HSE06 ΔSCF on r2SCAN geometries gives Te on P's site next to a vacancy of P in zinc-blende GaP [F-43m] (charge +2, atom: P with 4 Ga at 2.31 to 2.39 Å, 3.8 Å from the defect) (remark: such values missed their lab check, which had only other elements; one k-point can split like atoms by about 0.3 eV) a binding-energy shift of the P 2p photoemission peak from its position in the defect-free material of 0.78 eV.

PBEsol ΔSCF on r2SCAN geometries gives cadmium at the indium position in zincblende InP [F-43m, no. 216] (charge -1, atom: P with 3 In at 2.53 Å and 1 Cd at 2.55 Å, 2.5 Å from the defect) (remark: such values missed their lab check, which had only other elements; one k-point can split like atoms by about 0.3 eV) a binding-energy shift of the P 2p photoemission peak from its position in the defect-free material of -0.46 eV.

r2SCAN ΔSCF gives a carbon–phosphorus defect pair (C_S–P_S) in 2H-MoS2 [P6_3/mmc, no. 194] (2H polytype, at the measured lattice, charge -1, atom: P with 1 C at 2.10 Å and 3 Mo at 2.43 Å, part of the defect) (remark: such values missed their lab check, which had only other elements) a P 2p binding energy minus that of phosphorus substituting for sulfur in charge state -1 of 0.75 eV, an initial-state term of ΔEB(P 2p) (reference: P on the S site, defect charge -1) of 0.64 eV and a final-state component of the P 2p CLS (vs. P_S with q = -1) of 0.11 eV.

HSE06 ΔSCF on r2SCAN geometries predicts that a hafnium–phosphorus defect pair (Hf_Ge–P_Ge) in hexagonal GeO2 (charge +1, atom: P with 4 O at 1.52 to 1.55 Å, part of the defect) (remark: such values missed their lab check, which had only other elements) has a P 2p binding energy minus that of phosphorus substituting for germanium in charge state +1 of -0.22 eV.

r2SCAN ΔSCF predicts that a gallium–phosphorus defect pair (Ga_Ge–P_Ge) in diamond-cubic Ge (at the measured lattice, charge 0, atom: P with 3 Ge at 2.40 Å and 1 Ga at 2.41 Å, part of the defect) (remark: such values missed their lab check, which had only other elements; one k-point can split like atoms by about 0.3 eV) has a P 2p binding energy minus that of phosphorus substituting for germanium in charge state +1 of -0.48 eV, an initial-state term of ΔEB(P 2p) (reference: P on the Ge site, defect charge +1) of -0.54 eV and a final-state component of the P 2p CLS (vs. P_Ge with q = +1) of 0.06 eV.